Calculated properties

formula; space group; method; remark; enthalpy of mixing ΔH_mix from the C2/m end members CaAs3 and CaP3 [meV/atom]
AsCaP2; C2/m, #12; TPSS; doubtful: it includes the strain energy of another functional's geometry; 35.48